According to PBE, YEr2O4I (space group Cmcm, No. 63) (remark: 4f moments left out) has a magnetic moment of 0.00 Bohr magnetons per atom. According to PBE, HgAs2O6 (space group P-31m, No. 162) has a magnetic moment of 0.00 Bohr magnetons per atom. According to r2SCAN, ZrAs2 (zirconium diarsenide) (space group Pnma, No. 62) has a magnetic moment of 0.00 Bohr magnetons per atom. At the PBE level, TlMgGd (space group P63/mmc, No. 194) shows a magnetic moment of 2.45 Bohr magnetons per atom. At the rev-vdW-DF2 level, CuLuPbSe3 (space group Cmcm, No. 63) shows a magnetic moment of 0.00 Bohr magnetons per atom. According to HSEsol, CuBiTeBr2 (space group P3m1, No. 156) has a magnetic moment of 0.00 Bohr magnetons per atom. At the r2SCAN level, GaBeBS4 (space group I-4, No. 82) shows a magnetic moment of 0.00 Bohr magnetons per atom. According to r2SCAN, NbLa3O7 (space group Cmcm, No. 63) has a magnetic moment of 0.00 Bohr magnetons per atom. According to r2SCAN, Cr3InZn2O8 (space group C2, No. 5) has a magnetic moment of 0.00 Bohr magnetons per atom. At the r2SCAN+U level, V4LiO8 (space group I-4m2, No. 119) (remark: the magnetic order is undecided) shows a magnetic moment of 0.00 Bohr magnetons per atom. According to r2SCAN, VCuNaS3 (space group Pnma, No. 62) (remark: the magnetic order is undecided) has a magnetic moment of 0.17 Bohr magnetons per atom. According to r2SCAN, NiMgSi (space group Pnma, No. 62) has a magnetic moment of 0.00 Bohr magnetons per atom. According to r2SCAN, Tb3HO4 (space group P-6m2, No. 187) (remark: 4f moments left out) has a magnetic moment of 0.00 Bohr magnetons per atom. At the r2SCAN level, PdAgCsCl6 (space group F-43m, No. 216) shows a magnetic moment of 0.00 Bohr magnetons per atom. At the r2SCAN level, Sn2NbTi3Mg2 (space group Pmm2, No. 25) shows a magnetic moment of 0.06 Bohr magnetons per atom. At the HSEsol level, SnRa2Br3Cl3 (space group Pnma, No. 62) shows a magnetic moment of 0.00 Bohr magnetons per atom. At the PBE+U level, low-temperature orthorhombic NiLa2O4 shows a magnetic moment of 0.00 Bohr magnetons per atom. According to PBE, CrKP2S7 (space group C2, No. 5) has a magnetic moment of 0.00 Bohr magnetons per atom. At the r2SCAN+D3 level, Mg2O3H2 (space group P-3m1, No. 164) shows a magnetic moment of 0.00 Bohr magnetons per atom. According to r2SCAN, PdCsF3 (space group Pm-3m, No. 221) has a magnetic moment of 0.40 Bohr magnetons per atom. At the r2SCAN+U level, VSiO4 (space group I41md, No. 109) (remark: the magnetic order is undecided) shows a magnetic moment of 0.17 Bohr magnetons per atom. According to PBE, NiAgF4 (space group P-1, No. 2) has a magnetic moment of 0.09 Bohr magnetons per atom. At the PBE level, LiBiS2 (space group P2/m) shows a magnetic moment of 0.00 Bohr magnetons per atom. At the PBE level, CuMgGe (space group P4/nmm, No. 129) shows a magnetic moment of 0.00 Bohr magnetons per atom.